With ωB97M-V/SMD//B3LYP-D4 with no outer waters, we obtain for the aqueous conversion of [Mg(C2H4O7P2)(H2O)4]²⁻ (octahedral, singlet, ligand bound by 2 phosphoryl O, protonated at alcohol O) to [Mg(C2H5O7P2)(OH)(H2O)]²⁻ (tetrahedral, singlet, ligand bound by 2 phosphoryl O, protonated at alcohol O and phosphoryl O) (balanced by liquid water; ligand, in any protonation state: 1-hydroxyethane-1,1-diphosphonate) (remark: not checked against measurements) a standard free energy change ΔG° at 25 °C of 25.0 kJ/mol.
Calculations on the aqueous conversion of [Y(OH)4(H2O)2]⁻ (distorted octahedral, singlet) to [Y(OH)4(H2O)]⁻ (trigonal bipyramidal, singlet) (balanced by liquid water) with ωB97M-V/SMD//B3LYP-D4 with no outer waters (remark: not checked against measurements) yield a standard free energy change ΔG° at 25 °C of -12.3 kJ/mol.
Calculations on the aqueous conversion of [Ti(PO4)(OH)3(H2O)]²⁻ (distorted octahedral, singlet, ligand bound by 2 phosphoryl O) to [Ti(PO4)(OH)3]²⁻ (trigonal bipyramidal, singlet, ligand bound by 2 phosphoryl O) (balanced by liquid water; ligand, in any protonation state: phosphate) with LC-ωPBE-D3(BJ)/SMD//B3LYP-D4 with no outer waters (remark: not checked against measurements) yield a standard free energy change ΔG° at 25 °C of -5.8 kJ/mol.
With PBE0-D3(BJ)/SMD//B3LYP-D4 with no outer waters, we obtain for the aqueous conversion of [Si(C2H4NO2)(OH)5]²⁻ (octahedral, singlet, ligand bound by 1 amine N) to [SiO2(C2H4NO2)(OH)]²⁻ (tetrahedral, singlet, ligand bound by 1 amine N) (balanced by liquid water; ligand, in any protonation state: glycinate) (remark: not checked against measurements) a standard free energy change ΔG° at 25 °C of -0.1 kJ/mol.
Calculations on the aqueous conversion of [Co(HO2)2(H2O)3] (trigonal bipyramidal, quartet, ligand bound by 2 O, protonated at O ×2) to [Co(HO2)2(H2O)4] (octahedral, quartet, ligand bound by 2 O, protonated at O ×2) (balanced by liquid water; ligand, in any protonation state: peroxide) with LC-ωPBE-D3(BJ)/SMD//B3LYP-D4 with no outer waters (remark: not checked against measurements) yield a standard free energy change ΔG° at 25 °C of 16.8 kJ/mol.
Calculations on the aqueous conversion of [Ti(C3H6NO3)(OH)3(H2O)] (distorted octahedral, singlet, ligand bound by 1 amine N and 1 carboxyl O, protonated at alcohol O) to [Ti(C3H5NO3)(OH)2(H2O)] (octahedral, singlet, ligand bound by 1 alcohol O, 1 amine N and 1 carboxyl O) (balanced by liquid water; ligand, in any protonation state: L-serinate) with LC-ωPBE-D3(BJ)/SMD//B3LYP-D4 with no outer waters (remark: not checked against measurements) yield a standard free energy change ΔG° at 25 °C of -1.8 kJ/mol.
With r2SCAN-D4/SMD//B3LYP-D4 with no outer waters, we obtain for the aqueous conversion of [Ga(C6H5O2)(H2O)4]²⁺ (octahedral, singlet, ligand bound by 1 phenolic O and 1 phenolic OH, protonated at coordinated phenolic O) to [Ga(C6H5O2)(H2O)5]²⁺ (octahedral, singlet, ligand bound by 1 phenolic O, protonated at phenolic O) (balanced by liquid water; ligand, in any protonation state: catecholate) (remark: not checked against measurements) a standard free energy change ΔG° at 25 °C of 2.4 kJ/mol.
Calculations on the aqueous conversion of [Fe(CH3N5)2(OH)2(H2O)2]⁺ (distorted octahedral, sextet, ligand bound by 2 ring N, protonated at ring N ×2) to [Fe(CH3N5)2(OH)2(H2O)]⁺ (trigonal bipyramidal, sextet, ligand bound by 2 ring N, protonated at ring N ×2) (balanced by liquid water; ligand, in any protonation state: 5-aminotetrazolate) with ωB97M-V/SMD//B3LYP-D4 with no outer waters (remark: not checked against measurements) yield a standard free energy change ΔG° at 25 °C of 11.4 kJ/mol.
Calculations on the aqueous conversion of [In(NO3)(H2O)5]²⁺ (octahedral, singlet, ligand bound by 1 O) to [In(NO3)(H2O)6]²⁺ (capped trigonal prismatic, singlet, ligand bound by 1 O) (balanced by liquid water; ligand, in any protonation state: nitrate) with ωB97M-V/SMD//B3LYP-D4 with 12 explicit outer waters and a learned potential's vibrations (remark: not checked against measurements; unsure by about 10 kJ/mol) yield a standard free energy change ΔG° at 25 °C of 2.0 kJ/mol.
With ωB97M-V/SMD//B3LYP-D4 with no outer waters, we obtain for the aqueous conversion of [TiF(H2O)5]³⁺ (octahedral, singlet) to [TiF(H2O)6]³⁺ (pentagonal bipyramidal, singlet) (balanced by liquid water) (remark: not checked against measurements) a standard free energy change ΔG° at 25 °C of 8.9 kJ/mol.
Calculations on the aqueous conversion of [Sc(OH)2(H2O)4]⁺ (octahedral, singlet) to [Sc(OH)2(H2O)5]⁺ (pentagonal bipyramidal, singlet) (balanced by liquid water) with LC-ωPBE-D3(BJ)/SMD//B3LYP-D4 with no outer waters (remark: not checked against measurements; a structure keeps a stray imaginary mode) yield a standard free energy change ΔG° at 25 °C of 29.2 kJ/mol.
With ωB97M-V/SMD//B3LYP-D4 with no outer waters, we obtain for the aqueous conversion of [Sn(C3H4N2)(H2O)3]²⁺ (distorted seesaw, singlet, ligand bound by 1 ring N, protonated at ring N) to [Sn(C3H4N2)(H2O)2]²⁺ (trigonal pyramidal, singlet, ligand bound by 1 ring N, protonated at ring N) (balanced by liquid water; ligand, in any protonation state: pyrazole) (remark: not checked against measurements) a standard free energy change ΔG° at 25 °C of 13.1 kJ/mol.
With r2SCAN-D4/SMD//B3LYP-D4 with no outer waters, we obtain for the aqueous conversion of [CoI(H2O)5]⁺ (octahedral, quartet) to [CoI(H2O)4]⁺ (trigonal bipyramidal, quartet) (balanced by liquid water) (remark: not checked against measurements) a standard free energy change ΔG° at 25 °C of 12.5 kJ/mol.
Calculations on the aqueous conversion of [RuO3(OH)(H2O)]⁻ (trigonal bipyramidal, triplet) to [RuO2(OH)3]⁻ (trigonal bipyramidal, triplet) (balanced by liquid water) with PBE0-D3(BJ)/SMD//B3LYP-D4 with no outer waters (remark: not checked against measurements) yield a standard free energy change ΔG° at 25 °C of 6.0 kJ/mol.
Calculations on the aqueous conversion of [Cu(C6H12NO4)(H2O)] (roughly tetrahedral, singlet, ligand bound by 1 alcohol OH, 1 amine N and 1 carboxyl O, protonated at alcohol O and coordinated alcohol O) to [Cu(C6H12NO4)(H2O)2] (tetrahedral, singlet, ligand bound by 1 amine N and 1 carboxyl O, protonated at alcohol O ×2) (balanced by liquid water; ligand, in any protonation state: bicinate) with LC-ωPBE-D3(BJ)/SMD//B3LYP-D4 with no outer waters (remark: not checked against measurements) yield a standard free energy change ΔG° at 25 °C of 29.6 kJ/mol.
With r2SCAN-D4/SMD//B3LYP-D4 with no outer waters, we obtain for the aqueous conversion of [SrCl(OH)(H2O)5] (distorted pentagonal bipyramidal, singlet) to [SrCl(OH)(H2O)3] (trigonal bipyramidal, singlet) (balanced by liquid water) (remark: not checked against measurements) a standard free energy change ΔG° at 25 °C of 24.2 kJ/mol.
With r2SCAN-D4/SMD//B3LYP-D4 with no outer waters, we obtain for the aqueous conversion of [WO3(C2H4NO2)(OH)]²⁻ (distorted octahedral, singlet, ligand bound by 1 amine N and 1 carboxyl O) to [WO3(C2H4NO2)(OH)]²⁻ (trigonal bipyramidal, singlet, ligand bound by 1 amine N) (ligand, in any protonation state: glycinate) (remark: not checked against measurements) a standard free energy change ΔG° at 25 °C of 4.6 kJ/mol.
With ωB97M-V/SMD//B3LYP-D4 with no outer waters, we obtain for the aqueous conversion of [SiF2(OH)2] (tetrahedral, singlet) to [SiF2(OH)2(H2O)] (trigonal bipyramidal, singlet) (balanced by liquid water) (remark: not checked against measurements) a standard free energy change ΔG° at 25 °C of 25.0 kJ/mol.
Calculations on the conversion of singlet distorted octahedral [CdF2(H2O)4] to singlet trigonal bipyramidal [CdF2(H2O)3] in aqueous solution (balanced by liquid water) with ωB97M-V/SMD//B3LYP-D4 with no outer waters (remark: not checked against measurements) yield a standard free energy change ΔG° at 25 °C of -3.3 kJ/mol.
Calculations on the aqueous conversion of [In(C2H8N2)(H2O)4]³⁺ (octahedral, singlet, ligand bound by 2 amine N) to [In(C2H9N2)(OH)(H2O)4]³⁺ (octahedral, singlet, ligand bound by 1 amine N, protonated at amine N) (balanced by liquid water; ligand, in any protonation state: ethylenediamine) with r2SCAN-D4/SMD//B3LYP-D4 with no outer waters (remark: not checked against measurements) yield a standard free energy change ΔG° at 25 °C of 7.3 kJ/mol.
Calculations on the aqueous conversion of [Ti(OH)4(H2O)2] (octahedral, singlet) to [Ti(OH)4] (tetrahedral, singlet) (balanced by liquid water) with ωB97M-V/SMD//B3LYP-D4 with 12 explicit outer waters and a learned potential's vibrations (remark: not checked against measurements; unsure by about 10 kJ/mol) yield a standard free energy change ΔG° at 25 °C of 4.0 kJ/mol.
Calculations on the aqueous conversion of [Zn(CHO2)(H2O)5]⁺ (octahedral, singlet, ligand bound by 1 carboxyl O) to [Zn(CHO2)(H2O)4]⁺ (octahedral, singlet, ligand bound by 2 carboxyl O) (balanced by liquid water; ligand, in any protonation state: formate) with LC-ωPBE-D3(BJ)/SMD//B3LYP-D4 with no outer waters (remark: not checked against measurements) yield a standard free energy change ΔG° at 25 °C of 0.8 kJ/mol.
With LC-ωPBE-D3(BJ)/SMD//B3LYP-D4 with no outer waters, we obtain for the aqueous conversion of [Ge(OH)2(H2O)] (trigonal pyramidal, singlet) to [Ge(OH)2] (bent, singlet) (balanced by liquid water) (remark: not checked against measurements) a standard free energy change ΔG° at 25 °C of 2.1 kJ/mol.
With r2SCAN-D4/SMD//B3LYP-D4 with no outer waters, we obtain for the aqueous conversion of [Ti(C3H4O3)(OH)2(H2O)2] (distorted octahedral, singlet, ligand bound by 1 alcohol O and 1 carboxyl O) to [Ti(C3H4O3)(OH)2(H2O)] (trigonal bipyramidal, singlet, ligand bound by 1 alcohol O and 1 carboxyl O) (balanced by liquid water; ligand, in any protonation state: L-lactate) (remark: not checked against measurements) a standard free energy change ΔG° at 25 °C of 8.6 kJ/mol.